Relaxed structures from a DFT study of the Cd vacancy at the Te core of the 30° Shockley partial in CdTe (F-43m)

They can include metastable forms and reference structures, such as a clean host or a free molecule. Learned potentials proposed many of the starting structures, and made any amorphous part.

The defect in the dipole's cell (Cd287Te288), relaxed in r2SCAN:
575
Lattice="24.8616 -22.7179 1.0841 23.4425 22.7179 -1.3517 0 0 18.5481" pbc="T T T"
Cd 33.186 11.878 -0.659
Cd 17.096 11.749 -0.56
Te 17.135 14.613 -0.554
Te 27.889 7.084 -0.457
Cd 22.485 7.991 -0.454
Cd 30.544 8.061 -0.528
Te 22.484 10.836 -0.491
Te 30.528 10.886 -0.548
Cd 25.159 11.794 -0.488
Te 25.185 14.633 -0.46
Cd 19.828 15.545 -0.47
Cd 27.863 15.607 -0.503
Cd 27.953 4.253 -0.363
Te 19.894 18.397 -0.385
Te 27.914 18.438 -0.414
Cd 22.593 19.361 -0.362
Te 30.884 -0.507 -0.118
Cd 25.517 0.465 -0.134
Cd 33.495 0.515 -0.125
Cd 17.4 0.412 0.002
Te 28.436 -4.267 0.082
Cd 23.021 -3.315 0.079
Cd 31.112 -3.347 0.11
Te 20.365 -4.256 0.161
Te 36.633 -4.214 0.2
Cd 36.611 -7.102 0.314
Te 17.78 -8.052 0.368
Cd 15.071 -3.2 0.432
Cd 12.423 -7.051 0.608
Cd 39.344 -3.395 0.606
Te 9.751 -8.027 0.742
Te 12.42 -4.25 0.709
Cd 7.158 -3.298 0.845
Cd 12.597 0.346 0.799
Te 39.605 -0.514 0.915
Te 47.604 -0.512 0.873
Cd 44.957 0.449 0.927
Te 7.221 -0.465 1.011
Cd 4.593 0.504 1.085
Te 4.873 3.334 1.31
Cd 7.599 4.265 1.298
Cd 39.961 4.376 1.327
Te 13.026 3.188 1.429
Te 7.652 7.118 1.425
Te 39.935 7.178 1.414
Cd 10.367 7.995 1.5
Cd 37.248 0.758 1.566
Te 37.258 3.512 1.639
Cd 34.537 8.129 1.632
Cd 13.076 11.781 1.625
Cd 15.725 4.068 1.717
Te 15.74 6.968 1.707
Te 34.535 10.938 1.651
Te 31.9 7.112 1.789
Cd 18.408 7.938 1.802
Te 18.442 10.804 1.764
Te 26.512 10.86 1.83
Cd 21.122 11.754 1.824
Cd 29.181 11.833 1.775
Te 21.166 14.607 1.847
Te 29.196 14.661 1.811
Te 21.262 3.29 1.92
Cd 31.931 4.292 1.869
Te 23.862 7.071 1.87
Cd 26.528 8.025 1.86
Cd 23.85 15.57 1.863
Te 23.92 18.413 1.949
Cd 26.61 19.395 1.916
Te 29.305 3.29 1.966
Cd 23.923 4.233 1.961
Te 26.858 -0.493 2.206
Te 34.885 -0.504 2.201
Cd 21.504 0.462 2.171
Cd 29.507 0.464 2.178
Te 18.868 -0.477 2.285
Cd 24.406 -18.458 2.443
Te 24.379 -4.257 2.409
Te 32.509 -4.262 2.439
Cd 27.049 -3.327 2.383
Te 21.721 -19.439 2.52
Te 24.481 -15.622 2.532
Cd 27.169 -14.668 2.493
Te 27.189 -11.824 2.525
Cd 29.875 -10.892 2.528
Te 29.865 -8.041 2.493
Cd 24.457 -7.092 2.5
Cd 32.549 -7.124 2.537
Cd 35.2 -3.375 2.484
Cd 18.994 -3.299 2.469
Cd 19.18 -14.612 2.637
Te 35.247 -11.852 2.598
Cd 21.827 -10.855 2.584
Te 37.956 -8.058 2.649
Te 21.783 -8.026 2.575
Te 19.147 -11.793 2.698
Cd 16.436 -7.105 2.687
Te 16.377 -4.304 2.699
Cd 40.655 -7.169 2.847
Cd 13.773 -10.846 2.852
Te 13.759 -8.037 2.91
Te 40.71 -4.299 2.925
Cd 43.426 -3.381 3.019
Cd 11.137 -3.244 3.04
Cd 8.425 -7.068 3.067
Te 8.461 -4.25 3.165
Te 43.602 -0.531 3.234
Te 11.232 -0.43 3.201
Cd 40.994 0.506 3.24
Cd 8.601 0.496 3.297
Te 3.3 -0.481 3.419
Cd 0.648 0.465 3.467
Te 8.912 3.328 3.638
Te 41.189 3.31 3.629
Cd 11.664 4.17 3.695
Cd 38.595 8.123 3.744
Te 11.693 7.043 3.833
Te 35.908 7.214 3.94
Cd 35.859 4.419 3.969
Cd 14.395 7.934 4.007
Te 14.412 10.812 3.956
Cd 33.181 11.867 3.979
Te 17.192 3.236 4.102
Te 19.808 7.05 4.135
Cd 30.537 8.055 4.11
Te 22.484 10.836 4.146
Te 30.521 10.881 4.091
Cd 17.097 11.744 4.077
Cd 25.159 11.795 4.149
Te 17.135 14.609 4.084
Cd 27.868 15.61 4.137
Te 14.944 -0.619 4.242
Te 33.289 3.319 4.193
Cd 19.85 4.201 4.214
Te 27.882 7.078 4.182
Cd 22.484 7.99 4.182
Te 25.19 14.634 4.178
Cd 19.828 15.541 4.165
Te 27.93 18.444 4.227
Te 25.29 3.286 4.296
Cd 27.943 4.246 4.276
Te 19.895 18.394 4.25
Cd 22.594 19.359 4.272
Te 22.823 -0.484 4.537
Te 30.885 -0.511 4.5
Cd 25.481 0.457 4.511
Cd 33.494 0.515 4.502
Cd 17.462 0.423 4.624
Cd 28.414 -18.453 4.719
Te 28.434 -4.271 4.702
Cd 31.11 -3.35 4.742
Cd 23.012 -3.313 4.721
Te 25.717 -19.416 4.755
Cd 20.436 -18.45 4.844
Te 28.492 -15.608 4.812
Cd 31.188 -14.671 4.83
Cd 25.846 -10.884 4.842
Te 25.821 -8.044 4.81
Cd 28.498 -7.115 4.804
Te 20.347 -4.248 4.81
Te 36.633 -4.214 4.839
Te 20.481 -15.622 4.936
Cd 23.163 -14.663 4.854
Te 23.166 -11.829 4.888
Te 31.218 -11.817 4.853
Cd 33.913 -10.899 4.908
Te 33.922 -8.032 4.866
Cd 20.426 -7.076 4.894
Cd 17.802 -10.834 5.023
Te 17.754 -8.013 5.041
Cd 36.612 -7.103 4.952
Cd 15.049 -3.255 5.048
Te 15.126 -11.783 5.16
Cd 12.419 -7.097 5.244
Cd 39.343 -3.394 5.244
Te 12.412 -4.288 5.346
Te 9.741 -8.036 5.381
Cd 7.172 -3.289 5.501
Te 47.601 -0.514 5.505
Te 39.601 -0.514 5.551
Cd 12.752 0.463 5.552
Cd 44.956 0.455 5.561
Te 7.323 -0.455 5.662
Cd 4.667 0.486 5.738
Te 4.879 3.324 5.953
Cd 7.595 4.25 5.967
Cd 39.957 4.371 5.962
Te 39.931 7.173 6.048
Te 13.007 3.275 6.074
Te 7.654 7.103 6.067
Cd 10.361 8.001 6.144
Cd 37.24 0.753 6.2
Te 37.255 3.508 6.274
Cd 34.54 8.131 6.268
Te 34.54 10.941 6.288
Cd 13.077 11.778 6.264
Cd 15.732 4.099 6.353
Te 15.742 6.98 6.354
Te 31.903 7.114 6.424
Cd 18.419 7.937 6.447
Te 18.441 10.801 6.404
Cd 29.175 11.83 6.414
Cd 31.936 4.293 6.503
Te 23.848 7.058 6.509
Cd 26.516 8.018 6.497
Te 26.506 10.854 6.467
Cd 21.122 11.752 6.463
Te 21.165 14.604 6.484
Te 29.197 14.66 6.451
Cd 23.849 15.567 6.5
Te 21.238 3.275 6.564
Te 29.31 3.29 6.599
Cd 23.909 4.217 6.604
Te 23.916 18.41 6.583
Cd 26.604 19.391 6.553
Te 26.889 -0.502 6.812
Te 34.876 -0.506 6.834
Cd 21.435 0.449 6.847
Cd 29.532 0.466 6.802
Te 24.399 -4.271 7.026
Cd 27.065 -3.335 7.012
Te 18.77 -0.495 7.002
Cd 24.409 -18.458 7.08
Cd 27.165 -14.667 7.133
Te 29.86 -8.039 7.13
Cd 24.469 -7.105 7.127
Te 32.505 -4.265 7.074
Cd 35.196 -3.376 7.119
Cd 19.012 -3.32 7.142
Te 21.722 -19.434 7.154
Te 24.478 -15.621 7.167
Te 35.245 -11.85 7.237
Te 27.185 -11.823 7.161
Cd 21.837 -10.875 7.211
Cd 29.871 -10.89 7.169
Te 21.799 -8.048 7.189
Cd 32.546 -7.128 7.177
Cd 19.183 -14.639 7.261
Te 19.16 -11.822 7.306
Te 37.956 -8.061 7.286
Cd 16.405 -7.045 7.367
Te 16.336 -4.213 7.405
Cd 13.782 -10.851 7.495
Cd 40.655 -7.17 7.483
Te 13.753 -8.036 7.561
Te 40.711 -4.3 7.561
Cd 8.427 -7.071 7.714
Cd 43.427 -3.381 7.654
Cd 11.168 -3.312 7.704
Te 8.474 -4.247 7.817
Te 11.392 -0.477 7.874
Te 43.601 -0.531 7.866
Cd 40.992 0.504 7.876
Te 3.3 -0.486 8.035
Cd 8.715 0.477 7.976
Cd 0.649 0.468 8.091
Te 8.937 3.313 8.289
Te 41.188 3.308 8.264
Cd 11.666 4.205 8.408
Cd 38.592 8.11 8.382
Te 11.691 7.066 8.479
Cd 35.858 4.413 8.606
Te 35.904 7.208 8.577
Te 14.412 10.814 8.597
Cd 33.18 11.861 8.617
Cd 14.398 7.937 8.667
Cd 30.54 8.055 8.744
Te 30.52 10.879 8.727
Cd 17.096 11.746 8.717
Te 17.134 14.61 8.721
Te 17.137 3.184 8.763
Te 33.288 3.317 8.83
Te 19.79 7.014 8.78
Te 27.885 7.081 8.815
Cd 22.465 7.97 8.821
Te 22.474 10.819 8.783
Cd 25.149 11.785 8.787
Te 25.183 14.625 8.815
Cd 19.827 15.542 8.803
Cd 27.861 15.604 8.778
Te 25.302 3.288 8.928
Cd 19.819 4.159 8.864
Cd 27.954 4.251 8.909
Te 19.894 18.394 8.886
Te 27.917 18.437 8.862
Cd 22.593 19.359 8.908
Te 22.908 -0.503 9.115
Te 30.883 -0.51 9.139
Cd 25.552 0.463 9.117
Cd 33.493 0.513 9.141
Te 28.435 -4.269 9.341
Cd 23.054 -3.331 9.347
Te 25.721 -19.415 9.393
Cd 28.42 -18.455 9.365
Te 28.493 -15.609 9.448
Te 25.82 -8.044 9.449
Cd 28.497 -7.114 9.443
Te 20.404 -4.301 9.422
Cd 31.111 -3.349 9.378
Cd 17.562 0.442 9.422
Cd 20.436 -18.452 9.48
Cd 23.16 -14.664 9.491
Cd 31.191 -14.675 9.474
Te 23.163 -11.83 9.529
Te 31.217 -11.821 9.49
Cd 25.843 -10.884 9.48
Te 33.921 -8.04 9.505
Cd 20.457 -7.127 9.52
Te 36.63 -4.215 9.474
Te 20.478 -15.625 9.573
Cd 17.814 -10.9 9.631
Cd 33.914 -10.909 9.558
Te 17.791 -8.083 9.625
Cd 36.608 -7.104 9.588
Te 15.124 -11.797 9.802
Cd 12.416 -7.119 9.908
Cd 15.088 -3.516 9.866
Cd 39.341 -3.396 9.88
Te 9.735 -8.043 10.028
Te 12.393 -4.308 10.04
Te 47.6 -0.513 10.13
Cd 7.156 -3.289 10.154
Te 39.601 -0.516 10.188
Cd 44.955 0.453 10.193
Te 7.308 -0.459 10.266
Cd 12.351 0.449 10.399
Cd 4.659 0.49 10.35
Te 15.064 -0.694 10.549
Te 4.89 3.324 10.593
Cd 7.618 4.236 10.641
Cd 39.957 4.367 10.6
Te 12.987 3.243 10.739
Te 7.66 7.095 10.703
Te 39.932 7.169 10.687
Cd 37.241 0.752 10.838
Cd 10.373 7.973 10.828
Te 37.254 3.506 10.911
Cd 34.537 8.12 10.907
Te 34.53 10.929 10.928
Cd 13.071 11.78 10.904
Te 15.731 6.953 10.997
Te 18.438 10.793 11.039
Cd 15.726 4.059 11.071
Cd 31.936 4.291 11.142
Te 23.86 7.074 11.143
Te 31.898 7.11 11.061
Cd 18.401 7.928 11.09
Cd 26.528 8.024 11.133
Te 26.507 10.857 11.104
Cd 21.118 11.747 11.1
Cd 29.176 11.825 11.053
Te 21.162 14.6 11.12
Te 29.187 14.652 11.091
Cd 23.845 15.566 11.136
Te 21.27 3.291 11.199
Te 29.31 3.29 11.236
Cd 23.934 4.24 11.234
Te 23.912 18.409 11.22
Cd 26.601 19.393 11.192
Cd 29.531 0.466 11.445
Te 26.885 -0.494 11.463
Te 34.877 -0.507 11.472
Cd 21.693 0.494 11.46
Te 19.095 -0.554 11.573
Cd 24.407 -18.457 11.716
Te 24.407 -4.269 11.673
Te 32.504 -4.263 11.711
Cd 27.072 -3.327 11.652
Te 21.72 -19.436 11.79
Te 24.476 -15.62 11.804
Cd 27.164 -14.666 11.769
Te 27.182 -11.822 11.798
Cd 29.87 -10.891 11.806
Te 21.803 -8.051 11.842
Te 29.859 -8.04 11.767
Cd 24.472 -7.105 11.768
Cd 32.545 -7.126 11.812
Cd 19.1 -3.383 11.768
Cd 35.196 -3.377 11.757
Cd 19.184 -14.641 11.902
Te 35.247 -11.869 11.882
Cd 21.834 -10.879 11.855
Te 37.953 -8.06 11.922
Te 19.157 -11.825 11.951
Cd 16.468 -7.291 12.002
Cd 13.769 -10.871 12.14
Cd 40.652 -7.17 12.12
Te 16.523 -4.487 12.056
Te 13.756 -8.062 12.214
Te 40.709 -4.3 12.198
Cd 43.425 -3.381 12.29
Cd 8.415 -7.082 12.365
Cd 11.08 -3.196 12.353
Te 8.435 -4.269 12.461
Te 43.601 -0.53 12.502
Cd 40.992 0.503 12.513
Cd 8.645 0.444 12.634
Te 3.291 -0.483 12.652
Cd 0.642 0.468 12.719
Te 11.25 -0.459 12.758
Te 8.952 3.298 12.941
Te 41.187 3.307 12.902
Cd 38.592 8.104 13.022
Te 11.701 6.986 13.134
Cd 11.745 4.075 13.2
Cd 35.859 4.41 13.245
Te 35.904 7.205 13.216
Te 14.409 10.811 13.229
Cd 14.378 7.932 13.305
Cd 33.19 11.882 13.258
Te 15.013 -0.591 13.351
Te 17.192 3.209 13.413
Te 19.811 7.04 13.41
Cd 30.547 8.064 13.384
Te 22.481 10.832 13.421
Te 30.531 10.888 13.365
Cd 17.093 11.743 13.352
Cd 25.156 11.791 13.425
Te 17.133 14.608 13.356
Cd 19.825 15.541 13.437
Cd 27.857 15.607 13.417
Te 33.288 3.316 13.468
Cd 19.842 4.189 13.502
Cd 27.96 4.259 13.548
Te 27.891 7.088 13.454
Cd 22.483 7.987 13.459
Te 25.181 14.63 13.452
Te 19.892 18.394 13.522
Te 27.909 18.437 13.503
Cd 22.589 19.361 13.543
Te 25.309 3.296 13.566
Te 22.935 -0.492 13.819
Te 30.884 -0.508 13.781
Cd 17.629 0.383 13.808
Cd 25.574 0.474 13.792
Cd 33.495 0.512 13.78
Te 25.716 -19.415 14.027
Cd 28.415 -18.453 13.997
Te 28.436 -4.266 13.983
Cd 23.072 -3.324 13.999
Cd 31.112 -3.348 14.017
Cd 20.435 -18.453 14.117
Te 28.492 -15.607 14.082
Cd 23.16 -14.664 14.13
Cd 31.194 -14.681 14.109
Te 31.217 -11.823 14.125
Cd 25.842 -10.883 14.118
Te 25.82 -8.042 14.092
Te 33.919 -8.034 14.14
Cd 28.497 -7.112 14.08
Te 20.427 -4.288 14.108
Te 36.63 -4.214 14.112
Te 20.478 -15.626 14.214
Te 23.163 -11.83 14.171
Cd 33.911 -10.902 14.189
Cd 20.463 -7.112 14.172
Cd 36.608 -7.102 14.226
Cd 15.076 -3.338 14.238
Cd 17.828 -10.932 14.304
Te 17.822 -8.122 14.331
Te 15.128 -11.805 14.442
Cd 12.439 -7.024 14.546
Cd 39.342 -3.395 14.518
Te 12.412 -4.231 14.647
Te 9.767 -8.024 14.662
Cd 7.145 -3.268 14.797
Te 39.603 -0.515 14.827
Te 47.599 -0.511 14.764
Cd 44.955 0.455 14.83
Te 7.229 -0.449 14.939
Cd 4.602 0.494 14.994
Te 4.872 3.328 15.227
Cd 39.957 4.365 15.239
Cd 7.61 4.222 15.254
Te 7.66 7.091 15.337
Te 39.934 7.166 15.327
Te 13.08 2.983 15.41
Cd 10.373 7.984 15.428
Cd 37.242 0.75 15.479
Cd 34.542 8.132 15.544
Cd 13.074 11.779 15.537
Te 37.255 3.505 15.551
Te 15.757 6.988 15.62
Te 34.542 10.94 15.564
Cd 15.626 4.098 15.662
Te 31.905 7.116 15.7
Cd 18.423 7.946 15.721
Te 18.446 10.81 15.675
Te 26.513 10.861 15.741
Cd 21.124 11.759 15.737
Cd 29.182 11.836 15.687
Te 29.201 14.664 15.723
Te 21.265 3.289 15.834
Cd 31.939 4.296 15.78
Te 23.862 7.07 15.782
Cd 26.528 8.026 15.771
Te 21.163 14.609 15.757
Cd 23.845 15.57 15.774
Cd 26.593 19.393 15.827
Te 29.314 3.294 15.875
Cd 23.926 4.231 15.872
Te 23.906 18.412 15.858
Te 26.902 -0.494 16.123
Te 34.876 -0.505 16.112
Cd 21.502 0.462 16.082
Cd 29.544 0.471 16.092
Te 18.869 -0.485 16.197
Te 24.411 -4.266 16.33
Cd 27.075 -3.329 16.299
Te 21.717 -19.433 16.43
Cd 24.404 -18.455 16.351
Te 24.476 -15.618 16.443
Cd 27.164 -14.665 16.403
Te 27.182 -11.82 16.437
Cd 29.869 -10.888 16.439
Te 29.858 -8.036 16.405
Cd 24.474 -7.101 16.414
Cd 32.543 -7.124 16.449
Te 32.503 -4.261 16.351
Cd 35.195 -3.376 16.395
Cd 19 -3.311 16.377
Te 35.247 -11.86 16.51
Cd 21.839 -10.872 16.499
Te 21.806 -8.046 16.495
Cd 19.189 -14.655 16.552
Te 19.171 -11.841 16.618
Te 37.955 -8.06 16.558
Cd 16.439 -7.083 16.597
Te 16.375 -4.287 16.585
Cd 13.779 -10.842 16.768
Te 13.77 -8.034 16.834
Cd 40.654 -7.169 16.756
Te 40.711 -4.299 16.835
Cd 43.428 -3.381 16.928
Te 11.255 -0.323 16.92
Cd 8.429 -7.053 16.982
Cd 11.134 -3.078 17.013
Te 8.489 -4.241 17.077
Te 43.607 -0.53 17.142
Cd 40.998 0.504 17.152
Te 3.265 -0.483 17.309
Cd 8.656 0.446 17.285
Cd 0.62 0.469 17.366
Te 41.19 3.308 17.542
Te 8.95 3.318 17.568
Cd 11.749 4.142 17.572
Te 11.702 7.027 17.749
Cd 38.594 8.116 17.656
Cd 35.859 4.416 17.882
Te 35.907 7.211 17.852
Cd 14.392 7.936 17.918
Te 14.413 10.817 17.867
Te 14.911 -0.622 18.019
Te 17.189 3.234 18
Te 19.814 7.046 18.048
Te 33.289 3.319 18.107
Cd 19.836 4.192 18.133
Te 25.303 3.292 18.204
Te 22.87 -0.487 18.419
Cd 28.406 -18.449 18.627
Te 25.709 -19.415 18.664
Te 28.492 -15.604 18.718
Cd 31.193 -14.673 18.728
Te 25.82 -8.041 18.738
Cd 28.497 -7.112 18.722
Cd 20.437 -18.451 18.761
Cd 23.162 -14.661 18.771
Te 23.165 -11.826 18.817
Te 31.218 -11.817 18.758
Cd 25.844 -10.881 18.76
Cd 33.913 -10.901 18.819
Te 33.922 -8.033 18.775
Cd 20.438 -7.08 18.801
Te 20.481 -15.624 18.867
Cd 17.811 -10.867 18.923
Te 15.128 -11.791 19.073
